Within PBE0-D3(BJ), gaseous Hdmap (Hdmap: 1-dimethylamino-2-propanol) is found to have a C-N distance of 1.45 Å.